First-principles data

At the DFT-r2SCAN level, orthorhombic Y2ZnB2 (#65) shows a magnetic polarization J of 0.075 T and an electron spin polarisation at ε_F of 2 %.
At the DFT-r2SCAN level, rhombohedral Li3SrNbN3 (#148) shows an electron effective mass for density of states calculations of 9.1 m₀, a CB effective density of states at 300 K of 6.9e+20 cm⁻³, an energy separation between the two lowest conduction bands of 0.00 eV, a hole effective mass m_p* of 7.7 m₀, a density-of-states mass m_d* for holes of 14 m₀ and a N_v at 300 K of 1.3e+21 cm⁻³.
According to DFT-r2SCAN, double perovskite NaSm2IrO6 (remark: 4f levels left out) has an energy above hull (E_hull) of 5 meV atom⁻¹, a density of 8.06 g cm⁻³, a net magnetic moment excluding 4f moments of 0.00 μB per formula unit and a formation enthalpy with spin-orbit coupling of -2.496 eV atom⁻¹.
At the DFT-r2SCAN level, tetragonal VMn2Co (#123) shows a shortest Mn–Co distance of 2.50 angstrom and a shortest V–Mn distance of 2.57 angstrom.
According to DFT-r2SCAN, orthorhombic La2Zn3Si6 (#63) has a 3p-projected electron count per Si site in the occupied bands of 3.1 and an occupied Si 3p band center relative to the Fermi level of -3.36 eV.
At the DFT-r2SCAN level, rhombohedral Li8NpS6 (#148) shows an average electron effective mass of 5.40 m₀.
At the DFT-r2SCAN level, rhombohedral Y3Pt2 (#148) shows a plasma energy of 1.82 eV, a Fermi-surface rms average of v_F of 1.67 ×10⁵ m/s, a ρλ of 27.3 ×10⁻¹⁶ Ω m², a smallest principal plasma frequency of 1.71 eV, an ω_p,max of 2.03 eV and a resistivity scaling figure of merit ρλ for the best axis of 23.4 ×10⁻¹⁶ Ω m².
At the DFT-r2SCAN level, monoclinic Cu4GeS4 (#14) shows an energy separation between the two highest valence bands of 0.02 eV.